At the PBE+D3(BJ) level, Cl_{Se} (site 2 of 5) in Hf₃ZrSe₅Te₃ [Pm, monoclinic] (1 in 10) (remark: doubtful) shows a net spin magnetization integrated over the cell of 0.380 μ_B and a largest local magnetic moment (spin contribution) of 0.067 μ_B.
At the PBE level, neutral Mo_{Te} (next to 3 Mo) in WMoSe₂Te₂ [P3m1, trigonal] (24-atom cell) shows a net spin magnetization integrated over the cell of 2 μ_B and a largest local magnetic moment (spin contribution) of 1.635 μ_B.
According to mBJ, neutral Va_{N} (next to 2 Ge and 1 Si) in GeSiN₂O [P1, triclinic] (30-atom cell) has a net spin magnetization integrated over the cell of 1 μ_B and a largest local magnetic moment (spin contribution) of 0.353 μ_B.
According to rev-vdW-DF2, neutral Mo_{Se} (site 2 of 4) in W₃MoSe₈ [P6̄m2, hexagonal] (36-atom cell) has a net spin magnetization integrated over the cell of 2.001 μ_B and a largest local magnetic moment (spin contribution) of 1.357 μ_B.